Simulation summary

## TiW5N6 (space group P3m1)
MACE-MPA-0 (machine-learned potential) results
bulk modulus: 186 GPa

## In2PSb (space group P-4m2), under 3 GPa
DFT-r2SCAN results
lattice constant a: 5.422 Å
lattice constant c: 3.162 Å
density: 6.831 g/cm³
mean distance to the nearest neighbour: 2.794 Å
shortest distance from In to its first shell of neighbours: 2.738 Å
longest distance from In to its first shell of neighbours: 3.349 Å

## Nb2Co3Mo (space group R-3m)
HISS results
volume: 13 Å³ per atom

## K2TeBrCl5 (space group I4mm), +1.2% [100] uniaxial strain
DFT-HSE06 results
remark: doubtful: this method may have relaxed the cell to another structure than the given one
volume: 32 Å³ per atom

## double perovskite TaAlSr2O6 (space group Fm-3m), -1% [110] uniaxial strain
DFT-PBEsol results
calculated smallest direct gap: 3.552 eV

## ZnFe3Hf4 (space group P4/mmm)
DFT-r2SCAN results
calculated band gap: 0.0 eV

## K2BrI (space group P4/mmm)
PBEsol+D3 results
volume: 38 Å³ per atom

## Hg2Pb2S3Se (space group R3m)
DFT-PBEsol results
calculated band gap: 0.0 eV

## Pd5GeP (space group P4/mmm)
vdW-DF3-opt2 results
volume: 15 Å³ per atom

## Cu3AsTe4 (space group I-42m)
DFT-HSE06 results
density of states within about 0.2 eV of the Fermi level: 0.136 states/eV per atom

## SnPbMg2Se2Te2 (space group P3m1), -1% biaxial strain in the (0001) plane
DFT-PBEsol results
hole mass (harmonic mean over directions): 0.536 m_e
median energy of the optical transitions: 3.576 eV
energy relative to the unstrained cell: 1.452 meV/atom
mean in-plane stress, positive in tension: -0.669 GPa

## TlBiF6 (space group Fm-3m), -2.4% [001] uniaxial strain
DFT-r2SCAN results
calculated band gap: 2.4 eV

## MnRhCoGe (space group F-43m), +2% uniaxial strain along [111], other dimensions held
v2-sregTM results
density of states within about 0.2 eV of the Fermi level: 0.265 states/eV per atom
mean Fermi velocity: 6.242 10⁵ m/s
spin polarisation near the Fermi level: 92.31 %
largest spin moment on one atom: 3.373 μB

## V5Te4 (space group I4/m)
PET-OMat-S (machine-learned potential) results
volume: 21 Å³ per atom

## Cu4AuY (space group F-43m)
DFT-PBEsol results
shear modulus (Hill average): 43.89 GPa
Young's modulus (Hill average): 119.0 GPa
elastic constant C11: 196.4 GPa
elastic constant C12: 107.3 GPa
elastic constant C44: 43.45 GPa
Poisson's ratio (Hill average): 0.355

## Tl2CuCl2Br2 (space group I4/mmm), +2% biaxial strain in the (110) plane, other dimensions held
DFT-r2SCAN results
mean distance to the nearest neighbour: 2.739 Å
shortest distance from Cu to its first shell of neighbours: 2.454 Å
longest distance from Cu to its first shell of neighbours: 2.568 Å